Calculated properties

r2SCAN+rVV10 predicts that antipolar orthorhombic (Pbca) HfO2 with Al on 12.5% of the cation sites and Mo on 6.25% of the cation sites (stress-free, one quasi-random Hf26Al4Mo2O64 cell) has a volume per cation site of 32.02 Å³.
r2SCAN+rVV10 predicts that ZB AlN containing 4.17% strontium and 4.17% germanium (cation basis) (stress-free, one quasi-random Al44Sr2Ge2N48 cell) has a volume per cation site of 21.51 Å³.
r2SCAN+rVV10 gives Sc/V-codoped HfO$_{2}$ in the antipolar Pbca phase, 3.12 cation% Sc and 3.12 cation% V (stress-free, one quasi-random Hf30ScVO64 cell) a volume per cation site of 32.66 Å³.
r2SCAN+rVV10 predicts that polar orthorhombic (Pca21) HfO2 with Ba on 3.12% of the cation sites and Nb on 6.25% of the cation sites (stress-free, one quasi-random Hf29Nb2BaO64 cell, uniform polarization reversal through the tetragonal structure) has a transition-state volume per cation of 33.71 Å³ and a computed band gap E$_{g}$ (at the transition state) of 3.6 eV.
r2SCAN+rVV10 predicts that wurtzite AlN with Mg on 8.33% of the cation sites and Ti on 8.33% of the cation sites ((0001) film at -1% biaxial strain, one quasi-random Al40Mg4Ti4N48 cell, lowest unconstrained path found for polarization reversal in 48 formula units) has a transition-state volume per cation of 21.40 Å³, a c/a at the transition state of 1.635 and a computed band gap E$_{g}$ (at the transition state) of 2.2 eV.
r2SCAN+rVV10 predicts that non-polar orthorhombic (Pbcn) Hf0.5Zr0.5O2 with Ba on 6.25% of the cation sites and Nb on 12.5% of the cation sites (stress-free, one quasi-random Hf13Zr13Nb4Ba2O64 cell) has a volume per cation site of 36.76 Å³.
r2SCAN+rVV10 gives layered hexagonal (held flat) AlN with Ca on 16.7% of the cation sites and Zr on 16.7% of the cation sites (clamped to the wurtzite phase's (0001) plane at 0% biaxial strain, one quasi-random Al32Ca8Zr8N48 cell) a volume per cation site of 22.12 Å³, a c/a of 1.414 and an average in-plane stress (positive = tensile, negative = compressive) of -21.7 GPa.
r2SCAN+rVV10 predicts that polar orthorhombic (Pca21) Hf$_{0.5}$Zr$_{0.5}$O$_{2}$ with Si on 6.25% of the cation sites and Ce on 6.25% of the cation sites (stress-free, one quasi-random Hf14Zr14Si2Ce2O64 cell) has a volume per cation site of 33.96 Å³ and a mean polar displacement of the anions from their fluorite sites of 0.234 Å.